Computed values

r2SCAN+rVV10 gives Ti at the CSL interface of Mo(110) with two graphene layers (1.12 nm² per solute atom, 16:22 coincidence of surface unit cells, 6.2° in-plane rotation, strain in graphene of -0.1% and -2.6%) (remark: not checked against measurements; an idealized interface, with no sites tried inside the graphene) an E_seg^FS, solute from a bulk substitutional site in Mo to the Mo fracture surface (negative = binding) of -0.17 eV.
PBEsol ΔSCF on r2SCAN geometries predicts that Re on Mo's site next to Se on S's site in 2H-MoS2 [P63/mmc] (2H polytype, at the measured lattice, charge -1, atom: Mo with 5 S at 2.38 to 2.44 Å and 1 Se at 2.56 Å, 2.6 Å from the defect) (remark: such values missed their lab check, which had only other elements) has a Mo 3d BE shift vs. pristine crystal of -0.75 eV.
r2SCAN predicts that an O atom (neighbours Ga at 1.86 Å (which has 4 O), Ga at 1.94 Å (5 O), In at 2.23 Å (3 O); 2.61 Å from the defect) at an O vacancy with one H 2.6 Å away (charge -1; as H on metal; the missing O was bonded to 3 In; the metals nearest to the vacant site are In at 1.6 Å, In at 2.2 Å, In at 2.5 Å, In at 2.8 Å and Ga at 3.0 Å) in amorphous InGaO_x (In/Ga = 3/1) (remark: not checked against measurements; a learned potential made the glass; it may ionize in a larger cell; metals trap two of the electrons, and in HSE06 such forms are almost never as stable as charge +1; without the cell's charged background, about 0.2 eV higher per unit of positive charge; with the core hole its sign may differ) has an initial-state ΔBE(O 1s) vs. the O mean in the defect-free film of 0.13 eV and an initial-state O 1s core-level binding energy shift relative to the same atom in the defect-free structure of -0.47 eV.
r2SCAN on r2SCAN+rVV10 geometries gives MoSe₂ (2H polytype, P63/mmc) containing 6.7×10²⁰ Br atoms per cm³ on 2.08% of its Se lattice sites (regular array of neutral impurities in a bulk layered crystal clamped at its undoped r2SCAN+rVV10 lattice) (remark: not checked against measurements) a SOC correction to EF − EC in a rigid-band model of the pristine host at equal electron density of -0.001 eV.
r2SCAN+rVV10 with HSE06 band edges gives the point defect Sr_{Al} in ordered AlSb₀.₇₅As₀.₂₅ [P4̄3m] (atomically ordered alloy) (remark: this method missed its lab check on levels) a zero-phonon energy for electron capture at a centre of charge 0 of 0.87 eV, a dFC (electron capture, initial charge state 0) of 0.19 eV, a mean energy of the phonons coupled to electron capture by a center of charge 0 of 20 meV, a classical nonradiative multiphonon (NMP) barrier for electron capture in charge state 0 of 0.58 eV and a FWHM at 300 K of the luminescence from electron capture by a centre of charge 0 of 0.24 eV.
ωB97M-V/C-PCM//B3LYP-D4 predicts that the cleavage of the Si–O bond by H₃PO₄ in water for the Si(OH)₃-OSiH₃ cluster model of SiO₂ (1 further explicit water, etchant at 1 mol/L, associative path) (remark: this method missed its lab check) has an effective activation Gibbs energy at 25 °C (maximum rise above the lowest preceding minimum, reactants included) of 75.8 kJ/mol and a log₁₀(k_TST/s⁻¹) per bond (25 °C, [etchant] = 1 M) of -0.5.
HSE06 + one-dimensional multiphonon theory predicts that C on O's site next to interstitial H in alpha-Al2O3 [R-3c] (net spin 0 μB at charge +3 and 1 μB at charge +2, in a metastable form at charge +2) (remark: it has rearranged away from the named sites; one charge is never the lowest (negative U); the carrier changes its orbital on the way; one vibration describes it poorly; other routes probably dominate; the repulsion is overstated; such values missed their lab check badly, and real capture can be far faster) has a direct non-radiative multiphonon capture cross-section for holes at 300 K, defect initially in charge state +2 of 6.3e-23 cm², a direct non-radiative multiphonon capture cross-section for holes at 150 K, defect initially in charge state +2 of 1.7e-24 cm², a direct non-radiative multiphonon capture cross-section for holes at 450 K, defect initially in charge state +2 of 3.2e-22 cm², a hole capture coefficient Cp at 300 K by direct multiphonon capture, initial charge state +2 of 5e-16 cm³/s and a thermal activation energy of σp near 300 K, hole capture by the defect in charge state +2 of 0.11 eV.
harmonic transition-state theory on RPBE//rev-vdW-DF2 predicts that the dissociation of adsorbed SiH₂I₂ into adsorbed SiHI₂ and adsorbed H on the Si-terminated (011) surface of IrSi (b < a < c setting) precovered with 19.1 Ir per nm² (supercell area of 1.57 nm²) (remark: the surface itself rearranges; an adsorbed state may be short-lived; the saddle has no imaginary mode on a rigid slab) has a log10 of the reverse rate constant in s⁻¹ at 300 °C, per site at unit coverages of -5.1.
DD-PBE0 gives substitutional Cl on the O site in amorphous In-Ga-O (In:Ga = 1:5) (site mean) (remark: a learned potential made the glass; not checked against measurements; the sites that gave a value needn't be typical) a reaction energy for filling the oxygen vacancy with ½Cl₂ (charge state +2 → +1, Fermi level at the CBM, negative if favorable) of -2.79 eV.
r2SCAN+rVV10 gives the band of the O-H stretch of hydrogen-bonded OH bonded to Si (one mode per cell) at the reacting site after the step O-HfBr3* + NH3 → O-HfBr2(NH2)* + HBr (earlier: HfBr4 binds at O-H and loses Br as HBr) on alpha-cristobalite SiO₂ (101) surface carrying 4.9 × 10¹⁴ single silanols/cm² (1.6 nm² surface cell) (remark: not checked against measurements; the product may have lower forms) an absolute IR intensity A per cell (E-field perpendicular to the surface) of 310 km/mol.
HSE06 predicts that the V_Ga-H complex near the interface of Al2O3 on GaN(0001) (at a depth of 3.4 Å in GaN, measured from interface 1 between its Ga face (0001) and Al2O3) (remark: one site in one model; a metastable level; the defect moves or rebonds away from this site; includes a wider rearrangement of the stack; this method missed its lab check) has an ε(+3/+2) − E_VBM, GaN of 1.68 eV and an ε(+2/+1) − E_VBM, GaN of 2.35 eV.
HSE06 on r2SCAN geometries gives Sb-doped AlN (P63mc, 2.78% of N sites substituted, 1.3×10²¹ cm⁻³) (periodically doped with neutral impurities, r2SCAN cell parameters from before doping, excluding SOC) (remark: not checked against measurements) a valence band edge shift due to doping (lowest split component) of -0.170 eV, a SW of the lowest VBM sublevel of 85 %, a doping-induced shift of the second-lowest VBM-derived level of 1.570 eV and a second-lowest-sublevel spectral weight of the split valence band edge Ev of 9 %.
PBEsol at r2SCAN's lattice predicts that a nearest-neighbor Hf_{Al}–Hᵢ pair in rhombohedral lanthanum aluminium oxide [R3̄c] (charge +1, C1 symmetry, local vibrational mode: the highest of 4, an asymmetric La-H-La stretch) (remark: may depend on the cell's size and k-points) has a harmonic frequency ω of 1126 1/cm.
HISS predicts that a nearest-neighbor S_{C}–Hᵢ pair in 4H-carborundum (quasi-cubic C site, spin moment 0 μB in charge state +3 and 1 μB in charge state +2) (remark: a lower electronic state was found; it has rearranged away from the named sites; one charge is never the lowest (negative U); the pair isn't bound at some charges; one vibration describes it poorly; from an extrapolated curve; such values missed their lab check) has an electron–phonon coupling strength (Huang–Rhys factor) in charge state +2, from the geometry of charge state +3 of 16.
HSE06 on r2SCAN geometries predicts that an O atom (bonded to 2 In and 2 Ga at 1.89 to 2.25 Å) in amorphous InGaZnO₄ generated with a cooling rate of 3 K/ps (melt-quench model no. 6, without defects) (remark: such values missed their lab check; a learned potential made the glass) has a ¹⁷O quadrupolar coupling constant C_Q of -2.49 MHz.
LAK on r2SCAN geometries gives an In atom (neighbours O at 2.08, 2.08, 2.09, 2.21 and 2.25 Å; nearest metal In at 3.18 Å; 4.88 Å from the defect) at an O vacancy with one H 2.2 Å away (charge 0; as H on metal; the missing O was bonded to 2 In and 1 Ga; the metals nearest to the vacant site are Ga at 1.7 Å, In at 2.0 Å, In at 2.4 Å, Ga at 3.4 Å and Zn at 3.5 Å) in amorphous In-Ga-Zn-O (In:Ga:Zn = 3:1:2) (remark: a learned potential made the glass; this form is never the stable one in HSE06) a s contribution to the local spin moment in the PAW sphere of 0.004 electrons, an α minus β p-electron population in the atom's PAW sphere of 0.004 electrons and a d component of the site-projected spin magnetisation (PAW sphere) of 0.001 electrons.
r2SCAN+rVV10//rev-vdW-DF2 predicts that WOF₄* dissociation to WOF₃* + F* over Si-precovered, Si-terminated tetragonal WSi₂(112) (14.5 adatoms/nm²) (supercell area of 1.24 nm²) (remark: the same calculation in rev-vdW-DF2 missed its lab check on clean surfaces' barriers; an adsorbed state may be short-lived; the search may have missed a lower arrangement of the layer) has a transition-state energy relative to the adsorbed reactant of 0.35 eV.
LC-ωPBE-D3(BJ)/SMD//B3LYP-D4 gives the aqueous cleavage of the Si-N bond of Si(NH2)(OH)2-NH2 (a cluster model of silicon nitride) by H2F3⁻ (3 further explicit waters, etchant at 1 mol/L, associative path) (remark: this method missed its lab check; ωB97M-V's Si-N barriers are far below those from measured etch rates) an effective activation Gibbs energy at 25 °C (maximum rise above the lowest preceding minimum, reactants included) of 35.3 kJ/mol and a log₁₀(k_TST/s⁻¹) per bond (25 °C, [etchant] = 1 M) of 6.6.
r2SCAN gives polar orthorhombic (Pca21) HfO₂ with Gd on 6.25% of the cation sites and compensating vacancies on 1.56% of the O sites (on a (001) polar-phase template at -1% epitaxial strain, in its own energetically favored orientation, one Hf₃₀Gd₂O₆₃ quasirandom configuration) (remark: not checked against measurements) a total energy difference with respect to the Pca2_1 ferroelectric film of 0.0 meV per formula unit.
LAK on r2SCAN geometries gives a Ga atom (bonded to 4 O; 3.83 Å from the defect) at interstitial H (charge +1; as a hydroxyl; nearest metals Zn at 2.4 Å, Zn at 2.5 Å, Zn at 2.6 Å, Zn at 2.8 Å and Zn at 2.8 Å) in amorphous GaZnO_x (Ga/Zn = 1/5) (remark: such values missed their lab check; a learned potential made the glass; the sign means little, as η is near 1) a ⁷¹Ga quadrupolar coupling constant C_Q of -17.3 MHz.
PBEsol gives the band of the Hf-N stretch of N bonded to two C and Hf (mixed with the rock of CH3 bonded to C; 2 modes per cell) at the reacting site after the step Si-H* + Hf(NEtMe)4 → Si-Hf(NEtMe)3* + HNEtMe on Si(111), with one H on each top Si atom (1.2 nm² cell) (remark: not checked against measurements; the product may have lower forms; rough, from few k-points) an infrared intensity per cell, sum of the two in-plane polarizations of 79 km/mol.
binary-encounter-Bethe (BEB) theory on G0W0 levels//ωB97X-D3(BJ) predicts that gaseous Pt(CO)2(thf) (name: dicarbonyl(tetrahydrofuran)platinum) (remark: not checked against measurements) has a total electron ionization (EI) cross-section maximum of 26.2 Å² and an incident electron energy at maximum ionization cross section of 80 eV.
LAK on r2SCAN geometries gives an O atom (neighbours Zn at 1.95 Å (which has 5 O), Zn at 1.95 Å (4 O), Zn at 2.01 Å (5 O), In at 2.11 Å (5 O); 3.52 Å from the defect) at an O vacancy holding one H (charge +1; as H on metal; the missing O was bonded to 1 In and 3 Zn; nearest metals Zn at 1.7 Å, Zn at 2.0 Å, Zn at 2.3 Å, In at 2.8 Å and In at 3.1 Å) in amorphous InZnO_x (In/Zn = 1/2) (remark: such values missed their lab check; a learned potential made the glass; includes a lasting rearrangement of the glass) a ¹⁷O quadrupolar coupling constant C_Q of -2.21 MHz and an asymmetry parameter η of the electric field gradient tensor of 0.81.
HSE06 predicts that the point defect Bi_{Hf} in hafnon (hafnium(IV) silicate) (total spin moment of 1 μB in the 0 charge state and 0 μB in the -1 charge state) (remark: such values missed their lab check) has a FWHM at 0 K of the luminescence from electron capture by a centre of charge 0 of 0.61 eV and a full width at half maximum of the emission band at 0 K for hole capture at charge -1 of 0.55 eV.
LAK on r2SCAN geometries gives a Zn atom (bonded to 4 O; 3.68 Å from the defect) at an O vacancy holding one H (charge -1; as H on metal; the missing O was bonded to 2 In and 2 Zn; nearest metals In at 2.2 Å, In at 2.3 Å, Zn at 2.4 Å, Ga at 2.9 Å and Zn at 3.0 Å) in amorphous In-Ga-Zn oxide (In:Ga:Zn = 2:1:3) (remark: such values missed their lab check; a learned potential made the glass; it may ionize in a larger cell; metals trap two of the electrons, and in HSE06 such forms are almost never as stable as charge +1; the sign means little, as η is near 1) a ⁶⁷Zn quadrupole coupling constant (C_Q) of -12.2 MHz.
PBEsol predicts that layered perovskite Sr₄Ti₃O₁₀ (Ruddlesden-Popper type) with Ca occupying 1 of the Sr sites in every 2 formula units (zero stress, P1, axes of the ideal RP cell with a ≤ b) (remark: not checked against measurements; the cell is polar, so this may be a frozen ferroelectric's response; includes local shifts around the defects) has a formal-charge ionic polarization of 4.6 μC/cm².
DD-PBE0 on HSE06 geometries predicts that the point defect W_{Hf} in ordered Hf₀.₅Zr₀.₅O₂ [Pc] (polar orthorhombic phase, Hf and Zr in alternate (001) planes, charge +1, spin 1/2, about C1 symmetry, nucleus: Hf with 7 O at 2.02 to 2.26 Å, 3.79 Å from the atom with the most spin) has a Voronoi spin population of the atom of 0.003 electrons.
r2SCAN+rVV10 predicts that the etch step *In + *OH + HBr(g) → *In-Br + H2O(g) (HBr turning OH into H2O) on hydroxylated bixbyite In2O3(111), with 3.4 bridging OH per nm² (1.78 nm² cell) has a r(In–Br) (newly formed bond, product) of 2.97 Å.
HSE06 gives the point defect Beᵢ in zircon (ZrSiO₄) (lowest-energy state along the hop path) (remark: not checked against measurements) a lowest diagonal component of the elastic dipole tensor in its principal axes, for charge state +2 and a Fermi level at the valence band edge (positive if it swells the crystal) of 2.9 eV, an intermediate principal component of the defect elastic dipole in charge state +2, Fermi energy at the valence-band maximum, positive for a defect that expands the host of 6.3 eV and a most positive principal value of the elastic dipole tensor for charge state +2, Fermi level pinned at the VBM (positive for an expansive defect) of 6.6 eV.
PBEsol ΔSCF on r2SCAN geometries gives La on Zr's site next to Ti on Zr's site in monoclinic ZrO2 [P21/c] (charge -1, atom: Ti with 6 O at 1.81 to 2.16 Å, part of the defect) (remark: such values missed their lab check, which had only other elements) a Ti 2p binding energy minus that of titanium substituting for zirconium in charge state 0 of -0.29 eV.
r2SCAN+rVV10//rev-vdW-DF2 gives the formation of RhCl(CO)* and CO* from RhCl(CO)₂* on the Al/Rh-terminated (110) facet of RhAl already carrying 15.8 Rh adatoms per nm² (supercell area of 1.01 nm²) (remark: the same calculation in rev-vdW-DF2 missed its lab check on clean surfaces' barriers; the surface itself rearranges; the clean surface's value is doubtful) a coverage-induced shift of the transition-state energy from its clean-surface value, both relative to the gas phase of -0.83 eV.
r2SCAN+rVV10 on rescaled r2SCAN geometries predicts that interstitial Cl (Clᵢ) diffusion in Ti₂AlN [P6₃/mmc] (remark: not checked against measurements) has a 3D migration energy barrier Em without zero-point correction of 5.22 eV and a 3D diffusion barrier with r2SCAN zero-point correction of 5.22 eV.